First-principles data

PET-OMat-S (machine-learned potential) run on γ''-NbNi3 [I4/mmm] finished: energy of formation = -0.27 eV per atom [observed: NbNi3 (δ): formation enthalpy -130 kJ/mol]
PET-OMat-S (machine-learned potential) run on Mg2AsN3 [Cmc21], +3.38% shear strain between [100] and [001] finished: energy relative to the unstrained cell = 3.446 meV/atom, shear stress = 2.623 GPa
LDA run on BeSe [P63/mmc], at 2 GPa finished: volume = 13.9 Å³ per atom
BEEF-vdW run on Pd10MoV [C2/m] finished: energy of formation = -0.12 eV per atom
r2SCAN run on Sn4K2SeS7 [P1], +2% biaxial strain in the (010) plane finished: volume = 31.3 Å³ per atom
SevenNet-0 (machine-learned potential) run on CuTl5O2Te [P4/mmm] finished: energy of formation = -0.41 eV per atom
r2SCAN+D3(BJ) run on Pb2LaCsO6 [P4/mmm] finished: volume = 15.5 Å³ per atom
TASK run on Cu2Sb-type AlMnGe, +1% uniaxial strain along [100], other dimensions held finished: net moment = 1.00 μB per atom [observed: unstrained AlMnGe (Cu2Sb type, P4/nmm): saturation moment per atom 0.567 μB (spontaneous moment)]